compound, space group, case, functional, remark, result
SiO2/Si(001) system with nitrogen incorporation, -, N atom (bonded to 3 Si at 1.72 to 1.80 Å; 3.5 Å from the defect's centre; 0.4 Å into the amorphous SiO2 from the interface) at a Si dangling bond (backed by three Si) (charge 0; spin moment 1 μB; 1.4 Å into the Si from the interface) in a stack, PBEsol ΔSCF on HSE06 geometries, atoms' shifts narrowly missed their lab check; one small model of the interface; the mean of any spin-split line, ΔE_B(N 1s) relative to the same atom in the defect-free system -0.03 eV
hydrogen interstitial near the heterointerface of an amorphous Al2O3 film on amorphous SiO2, -, "depth of 1.5 Å in amorphous SiO2 from interface 2, 1 O neighbor(s) in charge state +1, 1 Al neighbor(s) in charge state -1", HSE06, one site in one model; one charge is only metastable; this method missed its lab check, "trap energy E_T − E_V for the +1/0 transition, with respect to the a-Al2O3 valence band 5.72 eV; trap level (+1/0) below E_C of a-Al2O3 -0.28 eV; trap energy E_T − E_V for the +1/0 transition, with respect to the a-SiO2 valence band 6.21 eV; trap level (+1/0) below E_C of a-SiO2 1.27 eV"
amorphous phase of In-Ga-Zn-O with 1:3:2 cation stoichiometry, -, "O atom (bonded to 2 Ga; 3.53 Å from the defect) at interstitial H (charge -1; as H on metal; nearest metals Ga at 1.6 Å, Ga at 2.5 Å, Zn at 2.8 Å, Zn at 2.9 Å and Zn at 3.4 Å)", r²SCAN, "such values missed their lab check; a learned potential made the glass; usually not the lowest form at this charge; includes a lasting rearrangement of the glass; the sign means little, as η is near 1", ¹⁷O QCC (C_Q) -5.26 MHz; asymmetry η_Q of the quadrupole coupling tensor 0.93
the gas-phase dissociation TeI⁻ → Te⁻ + I, -, -, ωB97M-V//ωB97X-D3(BJ), not checked against measurements, 0 K dissociation energy 2.14 eV
Zn-Mo co-doped wurtzite GaN with 6.25% Zn and 2.08% Mo on the cation sites, -, "stress-free, single Ga44Zn3MoN48 special quasirandom structure, collective polarization reversal through the hexagonal-BN-like intermediate", LDA, not checked against measurements, energy barrier for polarization reversal 423.3 meV per formula unit; total energy change on polarization reversal with the dopant configuration frozen -3.5 meV per formula unit; spontaneous polarization P_s (half the switched charge along c) 135.7 μC/cm2
amorphous In2O3 (a-In2O3), -, "O atom (bonded to 4 In; 3.65 Å from the defect) (the lower in coupling of 2 such) at an O vacancy (charge +2; the missing O was bonded to 3 In; nearest metals In at 2.2 Å, In at 2.6 Å, In at 2.7 Å, In at 3.4 Å and In at 3.7 Å)", r²SCAN, such values missed their lab check; a learned potential made the glass; includes a lasting rearrangement of the glass, ¹⁷O QCC (C_Q) -2.54 MHz; asymmetry η_Q of the quadrupole coupling tensor 0.81
2H-AlN, -, "titanium replacing aluminum, minimum-energy configuration at every charge state", HSE06, not checked against measurements, "acceptor level (0/-) above E_v 4.93 eV; dε(0/-1)/dP, referenced to the VBM 16 meV/GPa; ∂(E_CBM − ε(0/-1))/∂P 28 meV/GPa"
amorphous InGaZnO4, -, "O atom (bonded to 1 In, 1 Ga and 1 Zn; 3.16 Å from the defect) at an O vacancy holding one H (charge -1; as H on metal; the missing O was bonded to 2 In and 2 Zn; nearest metals In at 2.0 Å, Zn at 2.0 Å, In at 2.5 Å, Zn at 2.8 Å and Ga at 3.6 Å)", HSE06 on r2SCAN geometries, "such values missed their lab check; a learned potential made the glass; it may ionize in a larger cell; metals trap two of the electrons, and in HSE06 such forms are almost never as stable as charge +1", ¹⁷O QCC (C_Q) 5.14 MHz
unsupported 6-cation-layer ZrO2 (001) slab cleaved from the monoclinic P21/c phase, -, each face losing 1 O per 27 Å² and gaining 2 F for every O lost, LDA on r2SCAN+rVV10 geometries, not checked against measurements, "surface energy (mean of both faces, relative to the crystal and free HF and H2O at 0 K) 0.0 J/m^2; relative energy ΔE with the bulk m-phase (P21/c) and isolated HF and H2O at 0 K as reference states 8.2 meV per cation; reaction energy ΔE_r of the pristine film with HF, releasing H2O, per O replaced by 2 F (negative if favourable) -3.033 eV; unsigned vacuum potential jump ΔV_vac between opposite faces 0.00 eV"
4H-SiC, -, "nitrogen replacing carbon paired with oxygen in an interstitial position, minimum-energy configuration at every charge state", HSE06, its two charges lie on unlike sites or axes; not checked against measurements, "defect level E(+1/-1) − E_v, hydrostatic strain with ΔV/V₀ = -1.5% 1.892 eV; defect level E(+1/-1) − E_v, hydrostatic strain with ΔV/V₀ = +1.5% 1.886 eV; ε(+1/-1) − E_VBM at -2% biaxial (001) strain 1.704 eV; ε(+1/-1) − E_VBM at +2% biaxial (001) strain 1.875 eV; Fermi level above E_V at which the stable charge state changes between +1 and -1, for the lowest-energy defect orientation at -1% strain under uniaxial stress along [100] 1.872 eV; Fermi level above E_V at which the stable charge state changes between +1 and -1, for the lowest-energy defect orientation at +1% strain under uniaxial stress along [100] 1.904 eV"
La4B4Cl5, C2/m, "r2SCAN structure, axes b < c < a", r2SCAN + SOC + Boltzmann transport with a constant relaxation time, "the same calculation in r2SCAN missed its lab check on Hall coefficients for a constant mean free path; may not be converged; so anisotropic that a polycrystal's value can lie far from the mean; numerically unsure, as it hardly conducts in one direction", direction-averaged ordinary low-field Hall coefficient R_H at 295 K (negative for electrons) 65.5 ×10⁻¹⁰ m³/C
amorphous phase of In-Ga-Zn-O with 2:1:2 cation stoichiometry, -, "In atom (neighbours O at 2.08, 2.09, 2.10, 2.11 and 2.15 Å; nearest metal Ga at 2.95 Å), defect-free, melt-quenched sample 1", r2SCAN ΔSCF, not checked against measurements; a learned potential made the glass, In 3d core-level binding energy shift relative to the In average in the defect-free film -0.40 eV